Simulation summary

Within DFT (LDA), CsInCdCl6 (P312) is found to have an elastic modulus C11 of 39.04 GPa, an elastic modulus C12 of 25.90 GPa, an elastic modulus C13 of 23.82 GPa, an elastic modulus C33 of 14.99 GPa and an elastic modulus C44 of 11.08 GPa. La3Pd2 (I4/mmm) was studied in SevenNet-l3i5 (machine-learned potential) (remark: doubtful: it relaxed to a cell whose proportions differ from the given one's by over 8%), where its elastic modulus C11 equals 73.52 GPa, its elastic modulus C12 equals 30.81 GPa, its elastic modulus C13 equals 30.42 GPa, its elastic modulus C33 equals 73.26 GPa and its elastic modulus C44 equals -1.06 GPa. tetragonal intermetallic La5CoSn (P4/mmm) was studied in MACE-MPA-0 (machine-learned potential), where its elastic modulus C11 equals 52.40 GPa, its elastic modulus C12 equals 42.56 GPa, its elastic modulus C13 equals 28.21 GPa, its elastic modulus C33 equals 64.37 GPa and its elastic modulus C44 equals -30.30 GPa. Ba2Ag4Sn3Bi (P-4m2) was studied in PET-OMAD-S (machine-learned potential), where its elastic modulus C11 equals 78.47 GPa, its elastic modulus C12 equals 36.84 GPa, its elastic modulus C13 equals 45.77 GPa, its elastic modulus C33 equals 75.37 GPa and its elastic modulus C44 equals -9.41 GPa. Within vdW-DF2, tetragonal CS2 (P4_2/mnm) is found to have an elastic modulus C11 of 7.37 GPa, an elastic modulus C12 of 7.40 GPa, an elastic modulus C13 of 8.58 GPa, an elastic modulus C33 of 12.10 GPa and an elastic modulus C44 of 3.40 GPa. Within PET-MAD-S 1.6 (machine-learned potential), trigonal lead mercury zinc telluride PbHgZn2Te4 (P3m1) is found to have an elastic modulus C11 of 57.13 GPa, an elastic modulus C12 of 26.50 GPa, an elastic modulus C13 of 24.37 GPa, an elastic modulus C33 of 74.92 GPa and an elastic modulus C44 of -5.41 GPa. Within MACE-MPA-0 (machine-learned potential), tetragonal intermetallic YbMn2Ga2 (I4/mmm) (remark: not the ground state) is found to have an elastic modulus C11 of 68.06 GPa, an elastic modulus C12 of 69.88 GPa, an elastic modulus C13 of 47.93 GPa, an elastic modulus C33 of 92.86 GPa and an elastic modulus C44 of 45.28 GPa. tetragonal intermetallic Ta8CoPd3 (P4/mmm) was studied in EAM (force field) (remark: doubtful: it relaxed to a cell whose proportions differ from the given one's by over 8%), where its elastic modulus C11 equals 297.9 GPa, its elastic modulus C12 equals 32.64 GPa, its elastic modulus C13 equals 145.8 GPa, its elastic modulus C33 equals 219.4 GPa and its elastic modulus C44 equals 53.19 GPa. MoAl2 (I4/mmm) (on the lattice of CoAl2) was studied in DFT-PBEsol (remark: doubtful: differences from other cells or methods may come from unequal k-meshes, smearings or other settings), where its elastic modulus C11 equals 236.5 GPa, its elastic modulus C12 equals 391.9 GPa, its elastic modulus C13 equals 255.5 GPa, its elastic modulus C33 equals 403.1 GPa and its elastic modulus C44 equals 148.5 GPa. trigonal intermetallic BaZn2Bi2 (P-3m1) was studied in PET-OMAD-S (machine-learned potential), where its elastic modulus C11 equals 62.19 GPa, its elastic modulus C12 equals 21.27 GPa, its elastic modulus C13 equals 31.24 GPa, its elastic modulus C33 equals 47.83 GPa and its elastic modulus C44 equals -6.88 GPa. Within DFT-PBEsol, Ag2PtF6 (P-3m1) (remark: doubtful: the cell is unstable against strain in DFT) is found to have an elastic modulus C11 of 93.61 GPa, an elastic modulus C12 of 56.59 GPa, an elastic modulus C13 of 48.06 GPa, an elastic modulus C33 of 67.73 GPa and an elastic modulus C44 of -7.13 GPa. Within MACE-MPA-0 (machine-learned potential), MgHg2Te3 (P-3m1) is found to have an elastic modulus C11 of 44.49 GPa, an elastic modulus C12 of 43.84 GPa, an elastic modulus C13 of 31.33 GPa, an elastic modulus C33 of 55.22 GPa and an elastic modulus C44 of -33.27 GPa. tetragonal magnesium cobalt platinum boride MgCoPt2B (P4/mmm) was studied in DFT-PBEsol (remark: doubtful: the cell is unstable against strain in DFT), where its elastic modulus C11 equals 399.5 GPa, its elastic modulus C12 equals 102.5 GPa, its elastic modulus C13 equals 100.8 GPa, its elastic modulus C33 equals 332.6 GPa and its elastic modulus C44 equals 67.75 GPa. Within DFT-PBEsol, tetragonal intermetallic Ru13Ir3 (P4/mmm) (remark: doubtful: the cell is unstable against strain in DFT) is found to have an elastic modulus C11 of 126.6 GPa, an elastic modulus C12 of 548.6 GPa, an elastic modulus C13 of 217.8 GPa, an elastic modulus C33 of 581.8 GPa and an elastic modulus C44 of 158.8 GPa. cubic rhenium iron rhodium germanide ReFeRhGe (F-43m) was studied in DFT (r2SCAN) (remark: doubtful: the cell is unstable against strain in DFT), where its elastic modulus C11 equals 224.2 GPa, its elastic modulus C12 equals 233.6 GPa and its elastic modulus C44 equals 68.32 GPa. tetragonal lead lutetium oxide Pb2Lu2O5 (P4/mmm) (in the Ba2Lu2O5 lattice) was studied in MACE-MPA-0 (machine-learned potential), where its elastic modulus C11 equals -3.99 GPa, its elastic modulus C12 equals 228.0 GPa, its elastic modulus C13 equals 42.49 GPa, its elastic modulus C33 equals 98.19 GPa and its elastic modulus C44 equals 21.52 GPa. KHfCl3 (P63/mmc) was studied in PET-OMat-S (machine-learned potential), where its elastic modulus C11 equals 22.97 GPa, its elastic modulus C12 equals 13.25 GPa, its elastic modulus C13 equals 10.05 GPa, its elastic modulus C33 equals 78.38 GPa and its elastic modulus C44 equals -2.50 GPa. cubic intermetallic NiHg3 (Pm-3m) was studied in PET-OMat-S (machine-learned potential), where its elastic modulus C11 equals 79.83 GPa, its elastic modulus C12 equals 72.40 GPa and its elastic modulus C44 equals 0.27 GPa. Within HSE12s, trigonal MnNiO8Te2 (P-3m1) (remark: doubtful: the cell is unstable against strain in DFT) is found to have an elastic modulus C11 of 143.6 GPa, an elastic modulus C12 of 200.9 GPa, an elastic modulus C13 of 59.75 GPa, an elastic modulus C33 of 225.8 GPa and an elastic modulus C44 of 23.70 GPa. rhombohedral strontium palladium oxide SrPd4O8 (R-3m) was studied in MACE-MPA-0 (machine-learned potential), where its elastic modulus C11 equals 118.7 GPa, its elastic modulus C12 equals 156.9 GPa, its elastic modulus C13 equals 59.26 GPa, its elastic modulus C33 equals 86.59 GPa and its elastic modulus C44 equals 5.90 GPa. trigonal Al2BIn3P6 (P3m1) was studied in GFN1-xTB (tight binding), where its elastic modulus C11 equals 64.77 GPa, its elastic modulus C12 equals 95.55 GPa, its elastic modulus C13 equals 51.68 GPa, its elastic modulus C33 equals 142.5 GPa and its elastic modulus C44 equals 23.45 GPa. cubic intermetallic PuSn (Fm-3m) was studied in hybrid DFT (HSE06) (remark: not the ground state; doubtful), where its elastic modulus C11 equals 108.4 GPa, its elastic modulus C12 equals -0.99 GPa and its elastic modulus C44 equals -22.09 GPa. tetragonal AgBaGeNaS4 (I-4) (in the NaBaAgSnS4 lattice) was studied in PET-OMat-S (machine-learned potential), where its elastic modulus C11 equals 32.24 GPa, its elastic modulus C12 equals 39.03 GPa, its elastic modulus C13 equals 21.31 GPa, its elastic modulus C33 equals 37.01 GPa and its elastic modulus C44 equals 14.43 GPa. VIrCoGe (P4mm) was studied in MACE-MPA-0 (machine-learned potential) (remark: doubtful: the cell is unstable against strain in DFT), where its elastic modulus C11 equals 128.6 GPa, its elastic modulus C12 equals 208.9 GPa, its elastic modulus C13 equals 161.2 GPa, its elastic modulus C33 equals 322.4 GPa and its elastic modulus C44 equals 74.28 GPa.